First-principles data

Al4Ga3As7 [R3m], 29% unlike-species pairs, R3m ordering by r²SCAN+rVV10 -> electron effective mass 0.08 m_0
alpha-LiH2N [I-4] by AM05 -> electron effective mass 0.56 m_0